{"compound": "Ba8Y4CuW3O24", "space_group": "I4/mmm, No. 139", "method": "r2SCAN+U", "electrons per atom (filled shells, Ba 5p)": 5.9, "band centre from the valence band top (filled shells, Ba 5p) [eV]": -12.21, "electrons per atom (filled shells, Y 4d)": 1.3, "band centre from the valence band top (filled shells, Y 4d) [eV]": -3.71, "electrons per atom (filled shells, Cu 3d)": 9.2, "band centre from the valence band top (filled shells, Cu 3d) [eV]": -3.38}
{"compound": "KFeBP2O8(OH)", "space_group": "P21/c", "method": "r2SCAN+U", "electrons per atom (filled shells, K 3p)": 6.0, "band centre from the valence band top (filled shells, K 3p) [eV]": -11.09, "electrons per atom (filled shells, Fe 3d)": 5.6, "band centre from the valence band top (filled shells, Fe 3d) [eV]": -5.54, "electrons per atom (filled shells, H 1s)": 0.3, "band centre from the valence band top (filled shells, H 1s) [eV]": -6.75}
{"compound": "PdTiO4", "space_group": "I41md, No. 109", "method": "r2SCAN", "electrons per atom (filled shells, Pd 4d)": 7.8, "band centre from the valence band top (filled shells, Pd 4d) [eV]": -4.07, "electrons per atom (filled shells, Ti 3d)": 1.9, "band centre from the valence band top (filled shells, Ti 3d) [eV]": -3.86, "electrons per atom (filled shells, O 2p)": 4.8, "band centre from the valence band top (filled shells, O 2p) [eV]": -3.22}
{"compound": "KSrNpO4", "space_group": "I4mm, No. 107", "method": "r2SCAN+U", "electrons per atom (filled shells, K 3p)": 5.9, "band centre from the valence band top (filled shells, K 3p) [eV]": -13.45, "electrons per atom (filled shells, Np 6d)": 1.6, "band centre from the valence band top (filled shells, Np 6d) [eV]": -4.10, "electrons per atom (filled shells, Np 5f)": 3.7, "band centre from the valence band top (filled shells, Np 5f) [eV]": -1.67}
{"compound": "C9H15F6N3O3PRe", "space_group": "P21, No. 4", "method": "r2SCAN+rVV10", "electrons per atom (filled shells, C 2p)": 2.6, "band centre from the valence band top (filled shells, C 2p) [eV]": -5.14, "electrons per atom (filled shells, P 3p)": 0.8, "band centre from the valence band top (filled shells, P 3p) [eV]": -8.29, "electrons per atom (filled shells, O 2p)": 4.5, "band centre from the valence band top (filled shells, O 2p) [eV]": -5.30}
{"compound": "C15H18INO", "space_group": "P-1", "method": "r2SCAN+rVV10", "electrons per atom (filled shells, C 2p)": 2.8, "band centre from the valence band top (filled shells, C 2p) [eV]": -4.95, "electrons per atom (filled shells, H 1s)": 0.7, "band centre from the valence band top (filled shells, H 1s) [eV]": -5.19, "electrons per atom (filled shells, O 2p)": 4.6, "band centre from the valence band top (filled shells, O 2p) [eV]": -3.22}
{"compound": "La5IrAu2N", "space_group": "Cmc21, No. 36", "method": "r2SCAN", "electrons per atom (filled shells, Au 5d)": 9.6, "band centre from the Fermi level (filled shells, Au 5d) [eV]": -4.87, "electrons per atom (filled shells, N 2p)": 3.8, "band centre from the Fermi level (filled shells, N 2p) [eV]": -3.14}
{"compound": "Li3Sc2HfS6", "space_group": "C2/m, No. 12", "method": "r2SCAN", "electrons per atom (filled shells, Sc 3d)": 1.7, "electrons per atom (filled shells, Hf 5d)": 2.7, "electrons per atom (filled shells, S 3p)": 4.9, "band centre from the Fermi level (filled shells, S 3p) [eV]": -4.55}